TiO₂ (titania), Ti vacancy hopping, rutile, q = -4 by CCSD(T) embedded in RPA+ (remark: not checked against measurements) => single-hop diffusion barrier at the shortest hop distance of 2.95 Å 1.90 eV
BeO, Ti migration by the interstitial mechanism, wurtzite, charge +2, unpaired electrons: 2 by DFT-r2SCAN (remark: this method missed its lab check) => activation energy for migration in the (0 0 1) plane 1.21 eV
GaAs (gallium(III) arsenide), diffusion of Ga-site Si via Ga vacancies, zinc-blende, q = -2 by RPA+ on HSE06's orbitals (remark: this method missed its lab check) => barrier to long-range migration in 3D 2.50 eV
InP (indium(III) phosphide), diffusion of In-site Sc via In vacancies, zinc-blende, q = -3 by DFT-r2SCAN (remark: this method missed its lab check) => barrier to long-range migration in 3D 1.61 eV
Ru (space group P63/mmc), Pt migration by the vacancy mechanism, hcp, on Ru's site, paired with a vacancy of Ru by DFT-r2SCAN => (0 0 1) in-plane migration barrier 2.49 eV, highest saddle-point energy for solute jumps 2.39 eV, migration barrier ΔE_m in all three dimensions (upper limit) 2.42 eV, activation energy for diffusion 5.10 eV, vacancy formation energy (VFE) 2.89 eV, solute–vacancy pair binding energy (negative = repulsive) 0.28 eV
Al₂O₃ (aluminium oxide), diffusion of O-site N via O vacancies, corundum, q = -1 by RPA+ on r²SCAN's orbitals (remark: At the highest saddle the closed shell isn't the lowest electronic state; this method missed its lab check) => barrier to long-range migration in 3D 5.34 eV
B₆Co₂₀Mn₃ (space group Fm-3m), Co vacancy hopping, path: the easiest by r²SCAN on a learned potential's paths => migration barrier E_m 1.95 eV
BN (boron nitride), Agᵢ diffusion, zinc-blende, q = 0, unpaired electrons: 1 by RPA+ on r²SCAN's orbitals (remark: The program warned of lost_moment; this method missed its lab check) => barrier to long-range migration in 3D 2.80 eV